Calculated properties

1. Na3BrI2 (I4/mmm): GGA-PBEsol volume 30.7 Å³/atom
2. La6Cu3Ni (Amm2), -0.5% uniaxial strain along [010]: r²SCAN longest distance from Ni to its first shell of neighbours 3.160 Å, mean transverse strain 0.177 %
3. L10 VIr, +5.4% shear strain between [110] and [001]: PBEsol+DMFT largest lasting moment of a d shell in the paramagnet 0.299 μB, largest instantaneous moment of a d shell 1.866 μB, mass enhancement of the quasiparticles 1.270
4. WSi3C4 (Amm2): r²SCAN (remark: without LO-TO splitting) highest zone-center phonon frequency 842 cm-1
5. Fe7CoN2 (I4/mmm): PET-OMat-S (machine-learned potential) elastic constant C44 44.38 GPa, Poisson's ratio (Hill average) 0.339, longitudinal speed of sound in a polycrystal 5.310 km/s, transverse speed of sound in a polycrystal 2.622 km/s, elastic Debye temperature 398.0 K
6. TiSnO4 (I-4m2): PET-OMat-S (machine-learned potential) highest zone-centre vibration of the computed cell 761.6 cm⁻¹, energy of mixing from TiO2 and SnO2 in the I41/amd structure 43.51 meV/atom
7. Cs3RbAuBr3 (Amm2): BEEF-vdW formation energy -1.62 eV/atom
8. HfPtSi (Imm2): PET-OMAD-S (machine-learned potential) shear modulus (Hill average) 86.65 GPa, Young's modulus (Hill average) 224.0 GPa, energy relative to the Pnma structure 35.87 meV/atom, Poisson's ratio (Hill average) 0.293, longitudinal speed of sound in a polycrystal 4.646 km/s, transverse speed of sound in a polycrystal 2.516 km/s